First-principles data

SiMe2(NMe2)2 adsorbed on bare TiN(111), ending in Ti, molecularly adsorbed at 1.08 per nm² | vdW-DF2 (remark: at best metastable, as a reacted form is lower in r2SCAN+rVV10) | length of the shortest adsorbate-to-surface N-Ti bond 2.56 angstrom